First-principles data

[r²SCAN] SrGa4O7 (space group C2/c), hydrogen interstitial (remark: may include the filling of a band): binding energy for single-H insertion = -1.55 eV
[r²SCAN] Gd2Te5 (space group Cmcm), hydrogen interstitial: binding energy for single-H insertion = -1.10 eV, change in cell volume induced by one extra hydrogen atom = 7.6 Å3, H-induced change in net cell magnetic moment (one atom added) = 0.02 μ_B
[r²SCAN] Pt13B2 (space group P-1), hydrogen interstitial: binding energy for single-H insertion = -0.09 eV, change in cell volume induced by one extra hydrogen atom = 3.5 Å3, H-induced change in net cell magnetic moment (one atom added) = 0.00 μ_B
[r²SCAN] Ti8GeSi7 (space group P-1), hydrogen interstitial: binding energy for single-H insertion = -0.18 eV, change in cell volume induced by one extra hydrogen atom = 0.9 Å3, H-induced change in net cell magnetic moment (one atom added) = 0.00 μ_B
[r²SCAN] PdPtBi2 (space group P-3m1), interstitial H: binding energy for single-H insertion = -0.68 eV, change in cell volume induced by one extra hydrogen atom = 7.1 Å3, H-induced change in net cell magnetic moment (one atom added) = 0.00 μ_B
[r²SCAN] dmitryivanovite (CaAl2O4), hydrogen interstitial: binding energy for single-H insertion = -2.36 eV, change in cell volume induced by one extra hydrogen atom = 1.7 Å3, H-induced change in net cell magnetic moment (one atom added) = 1 μ_B
[r²SCAN] ScHf3N4 (space group Pm-3m), hydrogen interstitial: binding energy for single-H insertion = -1.53 eV, change in cell volume induced by one extra hydrogen atom = 3.3 Å3, H-induced change in net cell magnetic moment (one atom added) = 0.00 μ_B
[r²SCAN] gamma-Ni31Si12, hydrogen interstitial: binding energy for single-H insertion = -0.32 eV, change in cell volume induced by one extra hydrogen atom = 3.0 Å3, H-induced change in net cell magnetic moment (one atom added) = 0.00 μ_B